First-principles data

Task: estimate the transition-state theory on ωB97M-V//r2SCAN+rVV10 result for the reaction O-H* + Ru(cymene)(chd) → O-Ru(chd)(cymene·H)* (Ru(cymene)(chd) = (1,3-cyclohexadiene)(p-cymene)ruthenium) on amorphous SiO$_{2}$ surface bearing 4.1 OH groups per nm² (surface cell area 1.45 nm², p = 10 Pa) (remark: r2SCAN+rVV10 missed its lab check on sticking probabilities; a lower path may exist; one patch of a glass that a learned potential made; the adsorbed and transition states count from slightly different forms of the surface; the product can fall back, so it assumes a further step that takes 1 s; the reference surface relaxed to a lower form; the slab has a lower form; with estimated vibrations).
Answer: common logarithm of the net per-site reaction rate in s⁻¹ at 150 °C, competition from other reactions ignored -9.0, common logarithm of the net per-site reaction rate in s⁻¹ at 250 °C, competition from other reactions ignored -8.7, common logarithm of the net per-site reaction rate in s⁻¹ at 350 °C, competition from other reactions ignored -9.9 and common logarithm of the net per-site reaction rate in s⁻¹ at 450 °C, competition from other reactions ignored -10.7

Q: What does transition-state theory on rev-vdW-DF2//r2SCAN+rVV10 give for the reaction [C3H7O]* + HfCp(NMe2)3 → NMe2* + [C3H7O]Hf(C5H5)(NMe2)2 (HfCp(NMe2)3 = (cyclopentadienyl)tris(dimethylamido)hafnium) at a full inhibitor layer of isopropanol (bound by iPrOH + OH* → C3H7O* + H2O; 5.0 per nm²), less one molecule per cell, on amorphous HfO$_{2}$ surface bearing 6.7 OH groups per nm² (surface cell area 1.19 nm², p = 10 Pa) (remark: not checked against measurements; from a constrained structure, not a true saddle; one patch of a glass that a learned potential made; the final products' energy is unknown; with estimated vibrations)?
A: The common logarithm of the net per-site reaction rate in s⁻¹ at 150 °C, competition from other reactions ignored is -52.8, the common logarithm of the net per-site reaction rate in s⁻¹ at 250 °C, competition from other reactions ignored is -44.1 and the common logarithm of the net per-site reaction rate in s⁻¹ at 350 °C, competition from other reactions ignored is -38.1.

Q: What does transition-state theory on optB88-vdW//r2SCAN+rVV10 give for the reaction N-H* + MoF6 → N-MoF5* + HF at a full inhibitor layer of acetic acid (bound by AcOH + NH2* → C2H3O2* + NH3; 4.3 per nm²) on a-Si$_{3}$N$_{4}$ slab terminated by NH$_{2}$ (4.3 nm⁻²) and NH (4.3 nm⁻²) (surface cell area 1.16 nm², p = 10 Pa) (remark: not checked against measurements; its edge-sharing tetrahedra may be unusually reactive; one patch of a glass that a learned potential made; the slab has a lower form; with estimated vibrations)?
A: The common logarithm of the net per-site reaction rate in s⁻¹ at 250 °C, competition from other reactions ignored is -5.5, the common logarithm of the net per-site reaction rate in s⁻¹ at 400 °C, competition from other reactions ignored is -4.3 and the common logarithm of the net per-site reaction rate in s⁻¹ at 550 °C, competition from other reactions ignored is -3.5.

Q: What does transition-state theory on rev-vdW-DF2//r2SCAN+rVV10 give for the reaction RuO4 → RuO3* + O* at a full inhibitor layer of ethanol (bound by EtOH → C2H5O* + ½ H2; 5.7 per nm²), less one molecule per cell, on bare Ru(0001) (1.57 nm² cell, gas at 10 Pa) (remark: not checked against measurements; an unconfirmed saddle; other bonds change too; the adsorbed precursor is ionized, so this holds only at about one per cell; the inhibitors move aside, over an unknown barrier; with estimated vibrations)?
A: The common logarithm of the net per-site reaction rate in s⁻¹ at 150 °C, competition from other reactions ignored is 4.3, the common logarithm of the net per-site reaction rate in s⁻¹ at 250 °C, competition from other reactions ignored is 4.3 and the common logarithm of the net per-site reaction rate in s⁻¹ at 350 °C, competition from other reactions ignored is 4.2.

Task: estimate the transition-state theory on optB88-vdW//r2SCAN+rVV10 result for the reaction Ru(EtCp)(NC4H4) → Ru(EtCp)* + NC4H4* (Ru(EtCp)(NC4H4) = (ethylcyclopentadienyl)(pyrrolyl)ruthenium) on clean W(110) (surface cell area 1.13 nm², p = 10 Pa) (remark: r2SCAN+rVV10 missed its lab check on sticking probabilities; a higher saddle may lie on the way; crowded by its periodic images; the adsorbed molecule has a nearly broken bond; the product can fall back, so it assumes a further step that takes 1 s).
Answer: common logarithm of the net per-site reaction rate in s⁻¹ at 150 °C, competition from other reactions ignored -3.9, common logarithm of the net per-site reaction rate in s⁻¹ at 250 °C, competition from other reactions ignored -3.2, common logarithm of the net per-site reaction rate in s⁻¹ at 350 °C, competition from other reactions ignored -2.7 and common logarithm of the net per-site reaction rate in s⁻¹ at 450 °C, competition from other reactions ignored -2.3

Q: What does transition-state theory on rev-vdW-DF2//r2SCAN+rVV10 give for the reaction Hf(MeCp)2Me(OMe) → Hf(MeCp)2(OMe)* + Me* (Hf(MeCp)2Me(OMe) = methoxo(methyl)bis(methylcyclopentadienyl)hafnium) on bare noncrystalline Al$_{2}$O$_{3}$ (surface cell area 1.11 nm², p = 10 Pa) (remark: this method missed its lab check on sticking probabilities; no saddle was found; one patch of a glass that a learned potential made; the adsorbed molecule has a nearly broken bond; the product can fall back, so it assumes a further step that takes 1 s)?
A: The common logarithm of the net per-site reaction rate in s⁻¹ at 150 °C, competition from other reactions ignored is 4.1, the common logarithm of the net per-site reaction rate in s⁻¹ at 250 °C, competition from other reactions ignored is 4.1, the common logarithm of the net per-site reaction rate in s⁻¹ at 350 °C, competition from other reactions ignored is 2.9 and the common logarithm of the net per-site reaction rate in s⁻¹ at 450 °C, competition from other reactions ignored is 0.2.

Task: estimate the transition-state theory on HSE06-D3(BJ)//r2SCAN+rVV10 result for the reaction Si-H* + HfCpCl3 → Si-Cl* + HfH(C5H5)Cl2 (HfCpCl3 = trichloro(cyclopentadienyl)hafnium) on dimerized Si(100)-(2×1) surface saturated with one H atom per dimer atom (surface cell area 1.18 nm², p = 10 Pa) (remark: r2SCAN+rVV10 missed its lab check on sticking probabilities).
Answer: common logarithm of the net per-site reaction rate in s⁻¹ at 150 °C, competition from other reactions ignored -8.1, common logarithm of the net per-site reaction rate in s⁻¹ at 250 °C, competition from other reactions ignored -6.8, common logarithm of the net per-site reaction rate in s⁻¹ at 350 °C, competition from other reactions ignored -6.0 and common logarithm of the net per-site reaction rate in s⁻¹ at 450 °C, competition from other reactions ignored -5.4

Task: estimate the transition-state theory on r2SCAN+rVV10 result for the reaction HfCp(NMe2)3 → C11H22HfN3* + H* (by C-H scission; HfCp(NMe2)3 = (cyclopentadienyl)tris(dimethylamido)hafnium) at a full inhibitor layer of HCOOH (bound by HCOOH → CHO2* + ½ H2; 6.7 per nm²) on clean Cu(111) (surface cell area 1.48 nm², p = 10 Pa) (remark: not checked against measurements; an unconfirmed saddle; assumes that the H is carried off; the inhibitors move aside, over an unknown barrier; with estimated vibrations).
Answer: common logarithm of the net per-site reaction rate in s⁻¹ at 150 °C, competition from other reactions ignored 1.6, common logarithm of the net per-site reaction rate in s⁻¹ at 250 °C, competition from other reactions ignored 0.8 and common logarithm of the net per-site reaction rate in s⁻¹ at 350 °C, competition from other reactions ignored 0.3